{"formula": "Ca-Ni-Ga compound CaNiGa2", "sg": "Cmcm", "xc": "r²SCAN", "TCR at 300 K [% per K]": 0.36, "specific electrical resistance at 77 K [micro-ohm cm]": 3.0, "8 nm wire resistivity at 300 K along the best of three axes [micro-ohm cm]": 23, "300 K current-weighted mean free path of conduction electrons [nm]": 7.6, "Drude relaxation time at 300 K [fs]": 11, "electronic thermal conductivity κ_e at 300 K estimated using the Wiedemann-Franz law [W m-1 K-1]": 41}
{"formula": "TbCoSi3", "sg": "I4mm", "xc": "r²SCAN", "TCR at 300 K [% per K]": 0.40, "specific electrical resistance at 77 K [micro-ohm cm]": 2.3, "8 nm wire resistivity at 300 K along the best of three axes [micro-ohm cm]": 37, "300 K current-weighted mean free path of conduction electrons [nm]": 9.1, "Drude relaxation time at 300 K [fs]": 13, "electronic thermal conductivity κ_e at 300 K estimated using the Wiedemann-Franz law [W m-1 K-1]": 33}
{"formula": "B2 ScZn", "sg": "Pm-3m", "xc": "r²SCAN", "TCR at 300 K [% per K]": 0.36, "specific electrical resistance at 77 K [micro-ohm cm]": 3.2, "8 nm wire resistivity at 300 K along the best of three axes [micro-ohm cm]": 31, "300 K current-weighted mean free path of conduction electrons [nm]": 5.5, "Drude relaxation time at 300 K [fs]": 11, "electronic thermal conductivity κ_e at 300 K estimated using the Wiedemann-Franz law [W m-1 K-1]": 36}
{"formula": "platinum silicide", "sg": "I4/mcm", "xc": "r²SCAN", "TCR at 300 K [% per K]": 0.38, "specific electrical resistance at 77 K [micro-ohm cm]": 3.4, "8 nm wire resistivity at 300 K along the best of three axes [micro-ohm cm]": 34, "300 K current-weighted mean free path of conduction electrons [nm]": 19, "Drude relaxation time at 300 K [fs]": 24, "electronic thermal conductivity κ_e at 300 K estimated using the Wiedemann-Franz law [W m-1 K-1]": 37}